Calculated properties

* V₂Pb (No. 139): LDA density of states within about 0.2 eV of the Fermi level 0.716 states/eV per atom, mean Fermi velocity 2.855 10⁵ m/s
* TiMo7 (Cmmm): r2SCAN density of states within about 0.2 eV of the Fermi level 0.673 states/eV per atom
* PdAgSb₄ (No. 123): TM density of states within about 0.2 eV of the Fermi level 0.399 states/eV per atom
* Cu₂AuGaSe₄ (No. 121), biaxial ε∥ = -1%, (100) plane: r2SCAN (remark: doubtful: the average over energy may be far from the value at the Fermi level itself, and can even change the other way) density of states within about 0.2 eV of the Fermi level 0.607 states/eV per atom
* CrN (P63/mmc), -1% uniaxial strain along [1-100]: PBEsol density of states within about 0.2 eV of the Fermi level 0.659 states/eV per atom, energy relative to the unstrained cell 1.478 meV/atom, uniaxial stress, positive in tension -6.047 GPa
* CoNi₃ (No. 187), biaxial ε∥ = +1.5%, (0001) plane: LDA (remark: doubtful: the average over energy may be far from the value at the Fermi level itself, and can even change the other way) density of states within about 0.2 eV of the Fermi level 1.401 states/eV per atom
* TiWV2C4 (C2/m): LDA density of states within about 0.2 eV of the Fermi level 0.458 states/eV per atom
* CaScSb₂ (No. 139), biaxial ε∥ = +1.2%, (001) plane: rMS-RPBEl density of states within about 0.2 eV of the Fermi level 0.683 states/eV per atom
* UPdPt4 (F-43m): PBEsol+SOC density of states within about 0.2 eV of the Fermi level 1.254 states/eV per atom
* HfPdNiAl (No. 164): LDA (VWN) density of states within about 0.2 eV of the Fermi level 0.556 states/eV per atom
* Sc2Pd2Pb (P4/mbm), +3% biaxial strain in the (110) plane: r2SCAN density of states within about 0.2 eV of the Fermi level 0.559 states/eV per atom, mean in-plane stress, positive in tension 3.712 GPa
* SrCuIn3 (I4mm): LDA density of states within about 0.2 eV of the Fermi level 0.386 states/eV per atom
* NbMnRuGa (No. 216), biaxial ε∥ = -3%, (001) plane: TM density of states within about 0.2 eV of the Fermi level 0.778 states/eV per atom, mean Fermi velocity 2.119 10⁵ m/s, spin polarisation near the Fermi level -87.38 %, largest spin moment on one atom 0.984 μB
* SnSe₃ (No. 129): HSE06 density of states within about 0.2 eV of the Fermi level 0.309 states/eV per atom, shear modulus (Hill average) 18.95 GPa, Young's modulus (Hill average) 48.01 GPa, elastic constant C11 134.4 GPa, elastic constant C12 71.07 GPa, elastic constant C13 7.77 GPa
* Pt6Cu2Zn (Fmmm), on the lattice of Au6Cu2Zn: r2SCAN density of states within about 0.2 eV of the Fermi level 0.976 states/eV per atom, shear modulus (Hill average) 37.39 GPa, Young's modulus (Hill average) 101.8 GPa, Poisson's ratio (Hill average) 0.361, longitudinal speed of sound in a polycrystal 3.288 km/s, transverse speed of sound in a polycrystal 1.532 km/s
* NpAs₂ (No. 129): r2SCAN density of states within about 0.2 eV of the Fermi level 0.483 states/eV per atom, spin polarisation near the Fermi level 39.75 %, largest spin moment on one atom 3.181 μB [experiment: ordered moment = 1.45 μB (single crystal, for Np, ferromagnetic phase below 18 K, moments along c, neutron diffraction)]